Simulation summary

amorphous In-Ga oxide (In:Ga = 3:1), Ga atom (bonded to 4 O; to 6 O without the defect; 2.04 Å from the defect) at an O vacancy (charge +2; the missing O was bonded to 2 In and 1 Ga; nearest metals Ga at 2.0 Å, In at 2.5 Å, In at 3.0 Å, In at 3.2 Å and Ga at 3.4 Å)
functional: r2SCAN meta-GGA
remark: not checked against measurements; a learned potential made the glass; includes a lasting rearrangement of the glass; without the cell's charged background, about 0.2 eV higher per unit of positive charge; with the core hole its sign may differ
Ga 1s binding energy shift without final-state effects, relative to the Ga average in the defect-free film: 0.06 eV
initial-state Ga 1s core-level binding energy shift relative to the same atom in the defect-free structure: 0.04 eV

interstitial O in amorphous InGaZnO4 (cooled at 270 K/ps), at a site where it rests at charge 0 as a peroxide ion, with O bonded to In at 2.15 Å, In at 2.21 Å, Zn at 2.36 Å, and O bonded to Zn at 1.99 Å, Zn at 2.12 Å
functional: HSE06 hybrid DFT
remark: a learned potential made the glass; not checked against measurements, and a related check on crystals missed; one site in one model
(0/-2) CTL above the VBM: 1.63 eV

wet-etch step in which aqueous F⁻ breaks the Si-O bond of the SiGe cluster model Si(GeH₃)₃-OH, 3 extra explicit H2O, [etchant] = 1 M, associative pathway
functional: ωB97M-V/C-PCM//B3LYP-D4
remark: this method missed its lab check
Gibbs free energy barrier at 25 °C (largest rise from the reactants or any preceding minimum): 81.1 kJ/mol
log10 of the pseudo-first-order Eyring rate constant per bond in s⁻¹ at 25 °C and 1 mol/L etchant: -1.4

amorphous In-Ga-Zn-O (In:Ga:Zn = 1:4:1), Ga atom (bonded to 4 O at 1.84 to 1.92 Å), defect-free, melt-quenched sample 5
functional: r2SCAN with semicore states
remark: such values missed their lab check; a learned potential made the glass
⁷¹Ga quadrupole coupling constant (C_Q): 25.2 MHz

hafnium carbide (HfC) [Fm-3m], silver at the carbon position (Ag_C)
functional: PBEsol on r2SCAN geometries
remark: not checked against measurements
solution energy of Ag relative to bulk Ag and diamond: 5.04 eV

amorphous indium zinc oxide with an atomic In:Zn ratio of 2:1, Zn atom (bonded to 4 O; 3.20 Å from the defect) at an O vacancy with one H 2.8 Å away (charge -1; as H on metal; the missing O was bonded to 3 In; the metals nearest to the vacant site are In at 1.4 Å, Zn at 2.0 Å, Zn at 2.4 Å, In at 2.5 Å and Zn at 3.2 Å)
functional: HSE06 on r2SCAN geometries
remark: such values missed their lab check; a learned potential made the glass; the structure isn't a minimum in HSE06; it may ionize in a larger cell; metals trap two of the electrons, and in HSE06 such forms are almost never as stable as charge +1
⁶⁷Zn quadrupole coupling constant (C_Q): 14.2 MHz

single tantalum atom on the (100) face of aluminum
functional: r2SCAN+rVV10
remark: a lower site may have been missed; the adatom is metastable, as it's lower once it enters or rearranges the surface
d_min(adatom–Al) at the lowest-energy adsorption site: 2.58 Å
adsorption height at the most stable site, measured from the clean surface's topmost atom: 1.23 Å
absolute Hirshfeld spin moment of the adatom at its most stable site: 0.62 μB

diffusion of the pair of substitutional Cu and a vacancy on Ti sites along the Σ3 (112)[1-10] symmetric tilt grain boundary in rock-salt TiN
functional: RPBE
remark: not checked against measurements
activation energy for migration along [1-10]: 2.59 eV
activation energy for migration along [11-1]: 3.68 eV
lowest activation energy for migration along the boundary minus that in the bulk: -0.02 eV
migration barrier in the easiest direction minus the bulk's, plus the segregation energy: -1.70 eV

α-aluminum oxide [R-3c], technetium at the aluminum position (Tc_Al), charge -1, spin 1/2, about C3 symmetry, nucleus: Tc with 6 O at 2.07 to 2.10 Å, part of the defect and with the most spin
functional: r2SCAN on HSE06 geometries
remark: transition-metal guests' couplings missed their lab check; the orbital term is left out, and may be large
A_iso(⁹⁹Tc): -385 MHz
technetium-99 anisotropic hyperfine coupling b (A∥ = a + 2b): 90.9 MHz

diamond(100)-(2×1), with one H on each dimer atom, etch step (*C)2(*CH)CH + HF(g) → (*C)(*CH)CHF + *CH (HF breaking the C-C back bond), supercell cross-section 1.01 nm²
functional: r2SCAN+rVV10
remark: charges from the smooth valence density
AIM atomic charge of the reacting F at the TS geometry: -0.66 e
AIM atomic charge of the reacting H at the TS geometry: 0.10 e

gaseous Cr(CO)(NO), name: carbonyl(nitrosyl)chromium
functional: ωB97M-V//ωB97X-D3(BJ)
remark: not checked against measurements; spin-contaminated; a ground state's spin is unsure
adiabatic electron affinity: 0.92 eV

HZO (HfZrO₄) [Pc], aluminum at the zirconium position paired with gallium at the hafnium position (Al_Zr–Ga_Hf), polar orthorhombic phase, Hf and Zr in alternate (001) planes, charge -1, spin 1/2, about C1 symmetry, nucleus: Zr with 7 O at 2.01 to 2.42 Å, 2.42 Å from the atom with the most spin
functional: r2SCAN on HSE06 geometries
remark: this charge is never the stable one
quadrupolar coupling constant of ⁹¹Zr: -35.2 MHz
spin density integrated over the atom's Voronoi cell: -0.010 electrons

H-covered AlN(0001), neutral As atom on N's site, three-quarter H coverage of the outermost atoms, 1.00 nm² cell
functional: HSE06-D3(BJ)//r2SCAN+rVV10
remark: includes a rearrangement of the surface; its k-points omit Γ, so the gap may be too wide
calculated slab band gap including surface states, As in the second atomic layer: 3.60 eV
HOMO energy of the slab with As in the second atomic layer vs. vacuum: -7.91 eV
lowest unoccupied level of the slab with As in the second atomic layer, relative to vacuum: -4.31 eV
calculated gap of the thin slab with its surface states (with As in the fourth atomic layer): 4.39 eV
highest occupied level of the slab (with As in the fourth atomic layer, relative to vacuum): -8.48 eV
lowest unoccupied level of the slab (with As in the fourth atomic layer, relative to vacuum): -4.09 eV

SiHCl₃ adsorbed on Si-terminated MnP-structured RhSi(011) (b < a < c) precovered with 12.6 Si nm⁻², cell cross-section 1.58 nm^2
functional: rev-vdW-DF2
remark: this method missed its lab check on clean surfaces; the search may have missed a lower arrangement of the layer
chemisorption or physisorption energy (negative if bound): -0.44 eV

hydroxylated α-cristobalite SiO₂(101) (single silanols, 4.9 OH/nm²), Si atom (in H5N2Si; bonded to 2 H and N, and to O of the surface) of the adsorbed product of the step O-SiH3* + N2H4 → O-SiH2(NHNH2)* + H2 (earlier: SiH3(NiPr2) binds at O-H and loses NiPr2 as HNiPr2), surface concentration Γ = 0.61 nm⁻²
functional: r2SCAN on r2SCAN+rVV10 geometries
remark: the product may have lower forms
ground-state Bader charge of Si: 2.91 e
net Bader charge of the core-ionized silicon atom, core-hole charge included: 2.54 e
adsorbate's uptake of Bader electrons in response to core ionisation (overstates the charge transfer): 0.22

interstitial W in amorphous W₅₀Si₂₀N₃₀, starting positions at the largest voids, after relaxation, mean over sites
functional: r2SCAN meta-GGA
remark: this method missed its lab check; a learned potential made the glass; other atoms move most in some hops; single hops understate the barrier to diffusion
smallest single-jump activation barrier: 1.74 eV

amorphous indium zinc oxide with an atomic In:Zn ratio of 5:1, Zn atom (bonded to 4 O; 3.04 Å from the defect) at an O vacancy (charge 0; the missing O was bonded to 3 In; nearest metals In at 1.8 Å, In at 1.9 Å, In at 2.4 Å, Zn at 3.0 Å and In at 3.8 Å)
functional: HSE06 on r2SCAN geometries
remark: such values missed their lab check; a learned potential made the glass
⁶⁷Zn quadrupole coupling constant (C_Q): -21.4 MHz

β-silicon nitride, silver in an interstitial position (Agᵢ), charge -2, spin 1/2, about Cs symmetry, nucleus: N with 4 Si at 1.75 to 1.93 Å, 1.92 Å from the atom with the most spin
functional: r2SCAN on HSE06 geometries
remark: this charge is never the stable one; in a test radical the isotropic part was over 25% off the all-electron value
isotropic part of the nitrogen-14 hyperfine tensor: 12.9 MHz
dipolar hyperfine coupling T of ¹⁴N (A∥ = A_iso + 2T): 4.72 MHz

amorphous HfO₂ surface at a coverage of 6.7 OH per nm², C atom (bonded to 3 H and C; one of 2 alike) of intact adsorbed acetylacetone (enol), surface concentration Γ = 0.84 nm⁻²
functional: PBEsol ΔSCF on r2SCAN+rVV10 geometries
remark: not checked against measurements; one small patch, and a learned potential made the glass
core-level shift of C 1s with respect to the C bonded to 3 H and C in gaseous acetylacetone, averaged over 2 such atoms: -1.18 eV

single H trapped at an O vacancy in amorphous Ga–Sn–O with an Ga:Sn cation ratio of 1:1, site average
functional: DD-PBE0
remark: a learned potential made the glass; not checked against measurements; leaves out levels buried in the valence band, so may be too shallow; some of its traps are shallow in r2SCAN, and may ionise in a larger cell
occupied Kohn–Sham defect level relative to the CBM, q = -1: -1.72 eV

Ga-doped Σ17(410)[001] symmetric tilt grain boundary in fcc Cu, one segregated atom for every 0.79 nm² of boundary
functional: r2SCAN meta-GGA
remark: not checked against measurements
surface segregation energy from a substitutional site in bulk Cu, solute left at its as-cleaved site (negative if bound): -0.47 eV

reaction Ru(cymene)(chd)* + O* → Ru(cyclo[C(C(CH3)2)CHCHC(CH3)CHCH])(chd)* + OH* on Ru(10-11), chd: 1,3-cyclohexadiene, cymene: p-cymene
functional: r2SCAN+rVV10//rev-vdW-DF2
remark: this method puts whole depositions too far uphill; an adsorbate's ring lies on the surface, and has nearly left its metal
energy of reaction with all species adsorbed separately: -3.34 eV

hydrolytic Si–O bond scission by H₃O⁺ in aqueous acid for silicon oxynitride modeled as the Si(OH)₃-OSi(NH₂)₃ cluster, 3 extra explicit H2O, [etchant] = 1 M, associative pathway
functional: PBE0-D3(BJ)/SMD//B3LYP-D4
remark: this method missed its lab check
G(reactant complex) − G(separated reactants) at 25 °C: -30.5 kJ/mol
Gibbs free energy of the first transition state (Si-O bond formation and 2 H transfers) relative to the separated reactants at 25 °C: 41.6 kJ/mol
relative Gibbs energy of the intermediate adduct (25 °C, separated reactants taken as zero): 29.4 kJ/mol
Gibbs energy at 25 °C of the second transition state, where the silicon–oxygen bond breaks, referenced to infinitely separated reactants: 73.4 kJ/mol
free energy of the product complex with respect to the isolated reactants at 25 °C: -9.8 kJ/mol

Pt(CH₃)₂(cod)(g) + TiCl₄(g) → Pt(CH₃)(cod)Cl(g) + Ti(CH₃)Cl₃(g), cod: 1,5-cyclooctadiene
functional: r2SCAN-D4//ωB97X-D3(BJ)
remark: not checked against measurements
ΔH‡ (298 K, singlet path, vs. separated reactants): 70.3 kJ/mol

amorphous In-Ga-Zn-O (In:Ga:Zn = 2:3:1), In atom (with a share of the trapped electrons; neighbours O at 2.14, 2.19 and 2.23 Å; nearest metal Ga at 2.99 Å; 1.63 Å from the defect) at an O vacancy (charge 0; the missing O was bonded to 1 In and 2 Ga; nearest metals In at 1.6 Å, Ga at 1.8 Å, Ga at 2.1 Å, In at 2.9 Å and In at 3.6 Å)
functional: r2SCAN meta-GGA
remark: a learned potential made the glass
sphere-projected s population difference for the same atom (defective minus defect-free): 0.16

clean (111) surface of rhodium, band of the symmetric Mo-O stretch of O bonded to Mo and Rh (one mode per cell) at the reacting site after the step MoO2Cl2 → MoO2Cl* + Cl*, supercell cross-section 1.0 nm²
functional: DFT (PBEsol)
remark: such values missed their lab check in r2SCAN+rVV10; the product may have lower forms
harmonic frequency ω: 808 1/cm

gallium nitride (GaN), calcium at the gallium position paired with magnesium at the gallium position (Ca_Ga–Mg_Ga), charge 0, spin 1, about C1 symmetry, nucleus: Ga with 4 N at 1.92 to 1.95 Å, 1.93 Å from the atom with the most spin
functional: r2SCAN on HSE06 geometries
remark: the sign means little, as η is near 1
⁶⁹Ga nuclear quadrupole coupling eQV_zz/h: -9.60 MHz

aqueous cleavage of the Si-P bond of SiH2(OH)-PH2 (a cluster model of phosphorus-doped silicon) by F⁻ with NH4⁺, 3 extra explicit H2O, [preassociated etchant] = 1 M, associative alternative to the lowest-energy path found
functional: LC-ωPBE-D3(BJ)/SMD//B3LYP-D4
remark: this method missed its lab check
Gibbs free energy barrier at 25 °C (largest rise from the reactants or any preceding minimum): 63.4 kJ/mol

H elimination from adsorbed SiHF to adsorbed SiF on Si-terminated ZrSi₂(021) (lattice axes c < a < b)
functional: harmonic transition-state theory on optB88-vdW//rev-vdW-DF2
remark: the same calculation in rev-vdW-DF2 missed its lab check on barriers; the barrier may be too low, as DFT didn't follow the whole path
log10(k_f/s⁻¹) at 200 °C: 10.7
log10(k_f/s⁻¹) at 300 °C: 11.0
log10(k_f/s⁻¹) at 400 °C: 11.3
base-10 logarithm of the per-site reverse rate constant in s⁻¹ at 300 °C and unit coverages: 6.5

proton-transfer transition state of the gas-phase ligand exchange TaBr₅ + (CH₃)₂NNH₂ → Ta(CH₃N(CH₃)NH)Br₄ + HBr, on the S = 0 spin surface
functional: ωB97X-D3(BJ)
d(H–Br) of the forming bond: 1.57 Å
forming-bond H-Br Mayer BO: 0.67

amorphous In-Ga oxide (In:Ga = 1:1), Ga atom (bonded to 5 O; to 4 O without the defect; 3.33 Å from the defect) at an O vacancy (charge +2; the missing O was bonded to 2 In and 1 Ga; nearest metals In at 2.3 Å, In at 2.4 Å, Ga at 3.3 Å, In at 3.4 Å and In at 3.6 Å)
functional: r2SCAN meta-GGA
remark: not checked against measurements; a learned potential made the glass; without the cell's charged background, about 0.2 eV higher per unit of positive charge; with the core hole its sign may differ
Ga 1s binding energy shift without final-state effects, relative to the Ga average in the defect-free film: 0.10 eV
initial-state Ga 1s core-level binding energy shift relative to the same atom in the defect-free structure: 0.18 eV

CoCl₂(10-14), reaction Co* + 2 Cl* + 2 H2O(g) → Co vacancy + Co(OH)2(g) + 2 HCl(g) at a top Co atom (originally bonded to 5 Cl), 1.49 nm^2 surface supercell
functional: ωB97M-V//r2SCAN+rVV10
remark: r2SCAN+rVV10 missed its lab check on which materials etch
energy of the overall reaction per atom removed: 4.84 eV